First-principles data

rhombohedral PCl3 (R-3), at 1 GPa | optB88-vdW | atomic volume 25.9 Å3/atom